First-principles data

crystal & space group & theory & calculated VBM–CBM gap [eV] \\
\hline
CoPd3Ni4 & I4/mmm & HSE06 hybrid DFT & 0.00 \\